First-principles data

formula & case & theory & remark & result \\
\hline
NH$_{2}$/NH-terminated amorphous Si$_{3}$N$_{4}$ (4.3 NH$_{2}$/nm², 4.3 NH/nm²) & reaction N-H* + MoO2Cl2 → N-MoO2Cl* + HCl at a full inhibitor layer of benzoic acid (bound by PhCOOH + NH2* → C7H5O2* + NH3; 4.3 per nm²), less one molecule per cell,, 1.16 nm² cell, gas at 10 Pa & transition-state theory on HSE06-D3(BJ)//r²SCAN+rVV10 & not checked against measurements; an unconfirmed saddle; its edge-sharing tetrahedra may be unusually reactive; one patch of a glass that a learned potential made; the slab has a lower form; with estimated vibrations & activation energy for reaction out of the adsorbed state from the Arrhenius equation at 400 °C 0.97 eV; log10(k/s⁻¹) from the adsorbed state at 400 °C 4.7; log k$_{b}$ (base 10, backward reaction, s⁻¹) at 400 °C 10.9; base-10 logarithm of the reactive sticking coefficient, 400 °C -7.1 \\
H-adsorbed TiN(100) (θ = 8.4 H/nm², initially adsorbate-free surface) & 0.71 nm² cell & r²SCAN+rVV10 & a rebuilt layer, which a real surface needn't reach; from a provisional projection & average ICOHP of the H-N bonds for added H coordinated to 1 N -8.83 eV; ⟨ICOBI⟩(H–N), added H, CN_N = 1 0.83 \\
amorphous InGaZnO4 of low density (5.24 g/cm³) & O atom (bonded to 1 In, 1 Ga and 2 Zn; to 1 In, 1 Ga and 1 Zn without the defect; 2.79 Å from the defect) at an O vacancy (charge +2; the missing O was bonded to 1 In, 1 Ga and 1 Zn; nearest metals In at 1.8 Å, Zn at 2.1 Å, Ga at 2.5 Å, Zn at 2.8 Å and Zn at 3.1 Å) & r²SCAN & not checked against measurements; a learned potential made the glass; includes a lasting rearrangement of the glass; without the cell's charged background, about 0.2 eV higher per unit of positive charge; with the core hole its sign may differ & ΔE$_{B}$(O 1s, initial state) with respect to the pristine-film O average 0.27 eV; initial-state O 1s core-level shift (CLS) from the same atom's binding energy in the pristine structure 0.51 eV \\
Al$_{2}$O$_{3}$(0001) (α phase, clean surface) & Cl atom (bonded to Mo, and to Al of the surface; one of 2 alike) of intact adsorbed MoOCl4, coverage 0.73 per nm² & HSE06 ΔSCF on r²SCAN+rVV10 geometries & not checked against measurements; partly dissociated, with a bond stretched by over 18%; a bond of the surface opens & Cl 2p3/2 XPS chemical shift referenced to the Cl atom bonded to Mo in the free MoOCl$_{4}$ molecule -1.31 eV \\